compound & symmetry & case & functional & remark & result \\
\hline
InGaTe3 & C2/m & - & DFT-r2SCAN & doubtful & density of states within about 0.2 eV of the Fermi level 0.124 states/eV per atom \\
TiNbSe₃Te & P3m1 & +0.75% isotropic strain within the (0001) plane & rev-vdW-DF2 & - & density of states within about 0.2 eV of the Fermi level 0.919 states/eV per atom; energy relative to the unstrained cell 1.099 meV/atom; mean in-plane stress, positive in tension 1.086 GPa \\
Ge₂Ti₂Te₅ & P-3m1 & +1.5% isotropic strain within the (11-20) plane & DFT (LDA) & - & density of states within about 0.2 eV of the Fermi level 0.739 states/eV per atom \\
LiC & F-43m & - & DFT-PBEsol & - & density of states within about 0.2 eV of the Fermi level 1.144 states/eV per atom; mean Fermi velocity 3.579 10⁵ m/s; energy relative to the Immm structure 2526 meV/atom \\
TaWSe₃Te & P3m1 & - & DFT-r2SCAN & - & density of states within about 0.2 eV of the Fermi level 0.447 states/eV per atom \\
NbTa₂N₃ & P-6 & - & revPBE & - & density of states within about 0.2 eV of the Fermi level 0.103 states/eV per atom \\
Nb2S3Te & P3m1 & - & DFT (LDA) & - & density of states within about 0.2 eV of the Fermi level 0.945 states/eV per atom \\
HfPtSi2 & Pmc21 & - & DFT (LDA) & doubtful: it relaxed to a cell whose proportions differ from the given one's by over 8% & density of states within about 0.2 eV of the Fermi level 0.467 states/eV per atom \\
Ge2SiC & P3m1 & at 8 GPa & DFT-PBE & doubtful & density of states within about 0.2 eV of the Fermi level 0.277 states/eV per atom \\
MoSi2-type Au₂Al & - & lattice parameters set to MnAu₂ values & revPBE & - & density of states within about 0.2 eV of the Fermi level 0.236 states/eV per atom; mean Fermi velocity 11.82 10⁵ m/s \\
LiLaGeP2 & Pmmm & on the lattice of LiLaSnP2 & LDA (VWN) & - & density of states within about 0.2 eV of the Fermi level 0.314 states/eV per atom \\
α-SnO & P4/nmm & -0.75% biaxial strain in the (001) plane & DFT (LDA) & - & density of states within about 0.2 eV of the Fermi level 0.039 states/eV per atom; energy relative to the unstrained cell 1.078 meV/atom; mean in-plane stress, positive in tension -1.361 GPa \\
CdPbTe₂ & R-3m & +2.4% strain along the [0001] axis, no transverse cell relaxation & DFT (LDA) & - & density of states within about 0.2 eV of the Fermi level 0.148 states/eV per atom; energy relative to the unstrained cell 3.862 meV/atom; uniaxial stress, positive in tension 1.758 GPa \\
TaHfS₃Se & P3m1 & -2.25% strain along the [1-100] axis, no transverse cell relaxation & PBE+D3(BJ) & - & density of states within about 0.2 eV of the Fermi level 0.351 states/eV per atom; energy relative to the unstrained cell 4.873 meV/atom; uniaxial stress, positive in tension -3.505 GPa \\
InPbRbP₂ & P-4m2 & - & DFT-r2SCAN & - & density of states within about 0.2 eV of the Fermi level 0.314 states/eV per atom \\
TaTe₂ & P6₃/mmc & - & PBE+D3(BJ) & - & density of states within about 0.2 eV of the Fermi level 0.760 states/eV per atom \\
AlB₃N₃P & P3m1 & - & PBE+D3(BJ) & - & density of states within about 0.2 eV of the Fermi level 0.094 states/eV per atom \\
AgTiHf & I4mm & +1% isotropic strain within the (100) plane & DFT (LDA) & - & density of states within about 0.2 eV of the Fermi level 0.545 states/eV per atom; mean Fermi velocity 3.885 10⁵ m/s \\
Ti₂Zr₂HfN₅ & R3m & - & optB86b-vdW & - & density of states within about 0.2 eV of the Fermi level 0.365 states/eV per atom \\
Nb₂Ta₂C₂TeS & Pmm2 & uniaxial strain ε = +2% along [010] & RPBE & - & density of states within about 0.2 eV of the Fermi level 0.404 states/eV per atom; uniaxial stress, positive in tension 5.487 GPa \\
MoTiS₂Se₂ & Pm & lattice parameters set to WMoS₂Se₂ values & DFT-r2SCAN & - & density of states within about 0.2 eV of the Fermi level 0.543 states/eV per atom \\
antiperovskite Co₃ZnC & - & lattice parameters set to MgCo₃C values & DFT-PBEsol & - & density of states within about 0.2 eV of the Fermi level 0.846 states/eV per atom; spin polarisation near the Fermi level -58.50 %; largest spin moment on one atom 0.387 μB \\
Mn₄ScNaAs₄ & C2/m & (010) in-plane biaxial strain of +2%, no out-of-plane cell relaxation & DFT-PBEsol & - & density of states within about 0.2 eV of the Fermi level 0.645 states/eV per atom; spin polarisation near the Fermi level -21.38 %; largest spin moment on one atom 1.998 μB; energy relative to the unstrained cell 7.237 meV/atom; mean in-plane stress, positive in tension 3.513 GPa \\
SnIn₃Cu₂Au₂ & Pmm2 & - & DFT-PBEsol & - & density of states within about 0.2 eV of the Fermi level 0.329 states/eV per atom \\
NbTiSr₂O₆ & P4/mmm & - & DFT-r2SCAN & - & density of states within about 0.2 eV of the Fermi level 0.214 states/eV per atom \\
ε-NbN & P6₃/mmc & P63/mmc starting geometry (form 1) & optB86b-vdW & - & density of states within about 0.2 eV of the Fermi level 0.566 states/eV per atom \\
PdTi₂TaSi₄ & Pmmm & P = 5 GPa & DFT-PBEsol & - & density of states within about 0.2 eV of the Fermi level 0.677 states/eV per atom \\
NiAs-type TiAs & - & - & DFT-r2SCAN & - & density of states within about 0.2 eV of the Fermi level 0.753 states/eV per atom; mean Fermi velocity 3.162 10⁵ m/s \\
MoCrN₂ & P-3m1 & +2.4% isotropic strain within the (0001) plane & DFT-r2SCAN & doubtful & density of states within about 0.2 eV of the Fermi level 0.709 states/eV per atom; mean Fermi velocity 4.054 10⁵ m/s \\
Sn₄Au & Ccce & lattice parameters set to IrSn₄ values & DFT-PBE & doubtful & density of states within about 0.2 eV of the Fermi level 0.383 states/eV per atom \\
TiSrSi₂ & Pmc2₁ & P = 4 GPa & DFT-PBEsol & - & density of states within about 0.2 eV of the Fermi level 0.824 states/eV per atom \\
Zr & Fm-3m & - & DFT-PBEsol & - & density of states within about 0.2 eV of the Fermi level 1.428 states/eV per atom; mean Fermi velocity 5.067 10⁵ m/s; Drude plasma energy (mean over directions) 6.882 eV; resistivity times mean free path, ρλ (mean over directions) 5.690 10⁻¹⁶ Ω m²; energy relative to the hcp structure 31.87 meV/atom \\